DFT results

| Formula | Space group | System | Functional | Remark | Result |
|---|---|---|---|---|---|
| amorphous Si₃N₄ functionalized with NH₂ (4.3/nm²) and NH (4.3/nm²) | - | etch step (*N)3Si(NH2) + H2O(g) → (*N)3Si(OH) + NH3(g) (H2O replacing NH2), at the Si that starts bonded to N at 1.73, N at 1.73, N at 1.79 and N at 1.79 Å, whose 1.73 Å bond breaks, 1.16 nm² cell | r2SCAN+rVV10 | not checked against measurements; its edge-sharing tetrahedra may be unusually reactive; one patch of a glass that a learned potential made; one site of one small amorphous model; the surface is metastable, as it has a lower form | energy of the separated products relative to the separated reactants -0.56 eV; E(adsorbed products) − E(separated reactants) -0.90 eV; desorption energy of the gas-phase product 0.34 eV |
| isolated Cs⁰–Ir⁰ atom pair | - | lowest electronic state found | scalar-relativistic r2SCAN | - | E_HOMO at R = 0.4 Å -4.27 eV; E_HOMO at R = 0.45 Å -3.45 eV; E_HOMO at R = 0.5 Å -3.08 eV; E_HOMO at R = 0.6 Å -3.24 eV; E_HOMO at R = 0.7 Å -3.37 eV; E_HOMO at R = 0.8 Å -2.20 eV |
| gaseous MoH5⁺ | - | rearranged, cation of: molybdenum pentahydride | ωB97M-V//ωB97X-D3(BJ) | - | ground state multiplicity M 3 |
| SiCl4 adsorbed on bare amorphous Al2O3 | - | coverage 0.90 per nm², reacted: split into SiCl2 (on O) and 2 × Cl (on Al), 2 Si-Cl bonds opened | rev-vdW-DF2//r2SCAN+rVV10 | not checked against measurements; one small patch, and a learned potential made the glass; other products may be lower | reactive adsorption energy relative to the gas-phase molecule (negative = exothermic) -2.68 eV |
| bare Ru(0001) | - | surface Ru atom (bonded to 9 Ru, and to Al and C of the adsorbate; 0.1 Å above the adsorbate-free surface's top heavy atom; one of 2 alike) beside intact adsorbed AlMe2(OiPr), coverage 0.99 per nm² | RPBE ΔSCF on r2SCAN+rVV10 geometries | its lab check passed, but had no case like this; at best metastable, as a reacted form is lower | Ru 3d5/2 binding energy (referenced to the Fermi level, calibrated to one measured line) 279.70 eV; Ru 3d5/2 core-level shift with respect to the substrate line -0.30 eV |
| gas-phase ligand exchange Ru(C2H5)Cp(CO)2 + BH3 → RuHCp(CO)2 + BH2CH2CH3 | - | - | r2SCAN-D4//ωB97X-D3(BJ) | not checked against measurements | enthalpy change from reactants to products at 298 K -80.8 kJ mol⁻¹ |
| the aqueous reaction H3PO4 + Al(OH)2(OAlF2(H2O))(H2O) → P(O)(OH)2(OAlF2(H2O)) + Al(OH)3(H2O) | - | undissociated molecules at 1 mol/L in pure water, no explicit solvent | PBE0-D3(BJ)/SMD//B3LYP-D4 | checked against only a few measurements | free energy of reaction ΔG_r (T = 25 °C) 6.4 kJ mol⁻¹ |
| aluminium nitride | - | nearest-neighbor Si_Al–Nᵢ pair, in its lowest form at each charge | DFT-r2SCAN | the pair may not be bound; not checked against measurements | minimum principal component of the elastic dipole tensor, charge state +2, Fermi level at the valence band maximum (positive for expansion) 2.3 eV; second-largest principal value of the elastic dipole tensor P_ij at q = +2 with the Fermi level at the valence band edge (positive sign for expansion) 11.5 eV; highest principal component of the elastic dipole tensor, P_max (charge state +2, Fermi level at the valence band maximum, positive for expansion of the host) 21.9 eV |
| GaEt3 adsorbed on bare Co(0001) | - | coverage 1.19 per nm², reacted: split into GaC4H10 (on Co) and C2H5 (on Co), 1 Ga-C bond opened | rev-vdW-DF2 | the same calculation in r2SCAN+rVV10 missed its lab check; other products may be lower | reactive adsorption energy relative to the gas-phase molecule (negative = exothermic) -2.01 eV |
| Si(100)(2×1) with 0.5 ML NH₂ and 0.5 ML H paired on each dimer, with NH₂ confined to one side of the row | - | Si atom (bonded to H and 3 Cl, and to N of the surface) of intact adsorbed SiHCl3, coverage 0.85 per nm² | r2SCAN on r2SCAN+rVV10 geometries | - | ground-state partial charge on Si from Bader analysis 2.82 e; Bader charge of Si with the core hole (hole charge included) 2.09 e; screening electrons gained by the adsorbate with the core hole (Bader count, which overstates charge transfer) 0.35 |
| amorphous SiO₂ capacitor with Ru(0001) electrodes and 1.1 excess O atoms per nm² | - | O atom (bonded to 1 Si at 1.58 Å and 1 Ru at 2.00 Å with an angle of 119°; 2.0 Å into the amorphous SiO2 from the electrode's outer plane) in a stack | LAK ΔSCF on r2SCAN geometries | atoms' shifts narrowly missed their lab check; one small model of the interface; the oxide's binding energies are probably too high | O 1s binding energy relative to the Fermi level, calibrated to one measured line 530.11 eV |
| a-InGaZnO₄ (cooling rate 3 K/ps) | - | Ga atom (with a share of the trapped electrons; neighbours O at 1.89, 1.89 and 1.99 Å; nearest metal Zn at 2.50 Å; 1.43 Å from the defect) at an O vacancy holding one H (charge -1; as H on metal; the missing O was bonded to 2 Ga and 1 Zn; nearest metals Zn at 1.4 Å, Ga at 1.4 Å, Ga at 2.0 Å, Zn at 3.4 Å and Zn at 3.7 Å) | LAK ΔSCF on r2SCAN geometries | not checked against measurements; a learned potential made the glass; it may ionize in a larger cell; metals trap two of the electrons, and in HSE06 such forms are almost never as stable as charge +1; without the cell's charged background, about 0.2 eV higher per unit of positive charge | ΔE_B(Ga 2p) with respect to the pristine-film Ga average -0.83 eV |
| reaction Rh(EtCp)(cod)* + O* → Rh(cyclo[C(CHCH3)CHCHCHCH])(cod)* + OH* on Rh(111) | - | cod: 1,5-cyclooctadiene | harmonic transition-state theory on rev-vdW-DF2 | this method missed its lab check on barriers; the barrier may be too low, as DFT didn't follow the whole path | base-10 logarithm of the per-site forward rate constant in s⁻¹ at 200 °C and unit coverages 3.7; base-10 logarithm of the per-site forward rate constant in s⁻¹ at 300 °C and unit coverages 5.3; base-10 logarithm of the per-site forward rate constant in s⁻¹ at 400 °C and unit coverages 6.4; log10 of the reverse rate constant in s⁻¹ at 300 °C, per site at unit coverages -8.1 |
| gas-phase reaction AlHBr2 → AlBr2 + H | - | - | PBE0-D3(BJ) | - | Al-H bond length to the leaving ligand in the reactant 1.564 Å; sum of Wiberg-Mayer bond orders to the leaving ligand 0.88; reciprocal of the compliance constant of the bond that breaks 228 N/m; Q_Bader(L), L = leaving ligand, reactant geometry -0.69 e; vertical bond dissociation energy, electronic energy only 337 kJ mol⁻¹ |
| IrH(PF₃)₄* dissociation to Ir(PF₃)₄* + H* on the IrAl(110) surface exposing both Al and Ir | - | - | harmonic transition-state theory on RPBE//rev-vdW-DF2 | no saddle, as the path falls straight to the products; further bonds break past the saddle | log10 of the reverse rate constant in s⁻¹ at 300 °C, per site at unit coverages 7.8; log₁₀ of the surface reaction probability per collision from the gas phase at 300 °C -15.3 |
| tetragonal ZrO₂ (P42/nmc) with cation sites 6.25% occupied by Mo and 3.12% vacant as charge compensation | - | stress-free, one quasi-random Zr29Mo2O64 cell | r2SCAN+rVV10 | this method missed its lab check; the tetragonal cell is distorted, and is tetragonal only on average | mean static dielectric constant at fixed strain 39.6; lowest eigenvalue of the clamped static dielectric tensor 23.1; intermediate principal static dielectric constant at constant strain 46.2; largest eigenvalue of the static dielectric tensor at fixed strain 49.5 |
| cation-anion co-doped m-HfO₂ (P21/c), Nb on 3.12% of cation sites, N on 1.56% of anion sites | - | stress-free, one quasi-random Hf31NbO63N cell | DFT-PBEsol | - | mean static dielectric constant at fixed strain 18.8; lowest eigenvalue of the clamped static dielectric tensor 15.1; intermediate principal static dielectric constant at constant strain 19.6; largest eigenvalue of the static dielectric tensor at fixed strain 21.5 |
| HfO₂:Sc (Pca2₁, 6.25% cation-site substitution, 1.56% of O sites vacant for charge balance) | - | (111) film at -1% biaxial strain, one quasi-random Hf30Sc2O63 cell, single domain, axis 1 the long one and 3 along the polarization as counted from fluorite | DFT (LDA) | not checked against measurements | effective piezoelectric coefficient d33,f of a clamped film along the film normal -1.53 pm/V |
| bare (101̄0) face of GaN | - | C atom (in C3H9Si; bonded to 3 H and Si; C-Si 1.91 Å) of the adsorbed product of the step SiMe3(NMe2) → SiMe3* + NMe2*, coverage 1.01 per nm² | PBEsol ΔSCF on r2SCAN+rVV10 geometries | not checked against measurements; the product may have lower forms | E_B(C 1s) − E_B(C 1s of C bonded to 3 H and one Si in SiMe3(NMe2) gas) -0.41 eV |
| CH₃CH₂CC* dissociation to CH₃CHCC* + H* on the CoSi₂(110) surface exposing both Co and Si | - | - | RPBE//rev-vdW-DF2 | - | reaction barrier measured from the adsorbed reactant 1.09 eV |
| Ta(HBr)(NH₂)Br₄* → Ta(NH₂)Br₄* + HBr* on the N-terminated ε-TaN(101̄1) surface | - | - | rev-vdW-DF2 | this method missed its lab check; only an estimate, as no saddle converged; a reactant or product has no intact minimum; further bonds break past the saddle | reaction barrier measured from the adsorbed reactant 0.00 eV |
| wurtzite Zn0.67Mg0.33O with uncompensated vacancies on 6.25% of the O sites | - | stress-free, one quasi-random Zn32Mg16O45 cell, single domain | DFT-r2SCAN | the same calculation in r2SCAN+rVV10 missed its lab check | 33 component of the piezoelectric strain tensor d 13.3 pm/V; 31 component of the piezoelectric strain tensor d -5.8 pm/V; 15 component of the piezoelectric strain tensor d -7.7 pm/V; d33,f piezo coefficient of a clamped thin film (c-axis direction) 7.28 pm/V |
| polar orthorhombic (Pca21) Hf₀.₅Zr₀.₅O₂ with Lu on 3.12% of the cation sites and Ta on 3.12% of the cation sites | - | stress-free, one quasi-random Hf15Zr15LuTaO64 cell, uniform polarization reversal with oxygen crossing the cation planes, through Pbcm | HSE06 on r2SCAN+rVV10 geometries | - | calculated E_g (at the transition state) 5.3 eV |
| reaction H₂NO(g) + e⁻ → NH₂⁺(g) + O(g) + 2e⁻ | - | - | B2GP-PLYP-D3(BJ)//ωB97X-D3(BJ) | not checked against measurements | thermodynamic threshold energy at 0 K 14.79 eV |
| gas-phase reaction [GaH2(NMe2)]2 → 2 GaH2(NMe2) | - | - | a collision-limit estimate on ωB97M(2)//PBE0-D3(BJ) | not checked against measurements | log10 of the upper limit to the high-pressure-limit rate constant (s⁻¹) at 200 °C -1.8; log10 of the upper limit to the high-pressure-limit rate constant (s⁻¹) at 300 °C 1.9; log10 of the upper limit to the high-pressure-limit rate constant (s⁻¹) at 400 °C 4.4 |
| rutile SnO₂(110) fluorinated to a coverage of 9.3 F atoms/nm² | - | reaction Sn(OCH3)* + 3 F* → Sn vacancy + SnF3(OCH3)(g) at a top Sn atom (originally bonded to 5 O and 1 F), 1.29 nm² cell | HSE06-D3(BJ)//r2SCAN+rVV10 | not checked against measurements; a state may be metastable; sensitive to the slab's thickness | energy change on desorption of the etch product 5.76 eV |
| tetragonal niobium trialuminide | I4/mmm, no. 139 | Nb_Al, site of multiplicity 2 and symmetry 4/mmm, D022 structure | RPBE + dilute-defect thermodynamics | not checked against measurements | effective formation energy at 300 °C in the stoichiometric crystal 1.62 eV; Arrhenius formation energy at 300 °C in Al-rich material (0.2 at.% excess Al) 3.78 eV; Arrhenius formation energy at 300 °C in Nb-rich material (0.2 at.% excess Nb) 0.00 eV |
| CH₃C(CH₃)NH adsorbed on TiN(100) exposing both N and Ti atoms | - | - | rev-vdW-DF2 | this method missed its lab check on binding energies | ΔG_ads (harmonic approximation, 200 °C, 10 Pa) 0.24 eV; ΔG_ads (harmonic approximation, 300 °C, 10 Pa) 0.49 eV; ΔG_ads (harmonic approximation, 400 °C, 10 Pa) 0.74 eV |
| orthorhombic Au₃Zr | Pmmn, no. 59 | with the a axis shorter than b | RPBE + Boltzmann transport | the same calculation in r2SCAN missed its lab check | ρ_a(295 K), phonon-limited 35.7 μΩ cm; electron-phonon resistivity at 295 K along [010] 21.3 μΩ cm; c-axis phonon-limited resistivity at 295 K 46.0 μΩ cm; direction-averaged phonon-limited resistivity at 295 K 31.0 μΩ cm |
| a 5-atom Sn cluster on Ta(110) | - | lowest form found, unreacted with the surface | DFT-PBEsol | the same calculation in r2SCAN+rVV10 missed its lab check; the program warned about an electronic state | average binding energy per atom of the supported cluster, free-atom reference (positive = bound) 4.68 eV |
| an extra B atom in amorphous TiN | - | relaxed from the largest voids, mean over sites | DFT-r2SCAN | not checked against measurements; a learned potential made the glass | solution energy referenced to bulk B 0.52 eV |
| beta-gallium sesquioxide | - | Cr_Ga, charge +1, spin 1, on the Ga site with 6 O at a mean 2.00 Å, about Cs symmetry, nucleus: Cr with 6 O at 1.85 to 2.02 Å, part of the defect and with the most spin | DFT-HSE06 | transition-metal guests' couplings missed their lab check; the orbital term is left out, and may be large | isotropic ⁵³Cr hyperfine coupling constant 28.7 MHz; anisotropic hyperfine constant b of ⁵³Cr (A∥ = a + 2b) -9.40 MHz |